SrSi₉ (R3̄m, rhombohedral) | r²SCAN | net magnetic moment μ 0.00 μ_B/atom
Sr3V2MoGe3 (P21/c) | r²SCAN (remark: the magnetic order is undecided) | maximum magnetic moment on an individual atom 1.25 μ_B | net magnetization 0.07 T | magnitude of the spin polarization at the Fermi level 34 % | energy advantage of parallel spin alignment over the best alternative arrangement 0.0 meV per magnetic atom
MgNb (R-3m) | r²SCAN | calculated band gap 0.00 eV
VOF (P21/c) | r²SCAN+U | calculated band gap 0.66 eV
Mn₃P₂ (P4₂/mcm, tetragonal) | r²SCAN+rVV10 | atomic volume 17.8 Å3/atom
La₂Mg₃Ge₃ (C2/m, monoclinic) | r²SCAN | heat of formation -0.68 eV/atom
Bi₂CrSbS₆ (Pmn2₁, orthorhombic) | r²SCAN+rVV10 | ρ_calc 5.52 g/cc | formation energy ΔE_cp relative to the most competing phases 36 meV/atom | E_coh 3.56 eV/atom
MgAl₂SiO₆ (R3̄, rhombohedral) | r²SCAN | shear modulus 153 GPa | E 380 GPa